Calculated properties

According to r2SCAN, NbNi₂Al (110) (P4/mmm) (slab thickness = 13.7 Å) has a mean distance to the nearest neighbour of 2.480 Å, a distance between the film's outermost nuclei of 12.08 Å and a shortest distance between two atoms of 2.342 Å.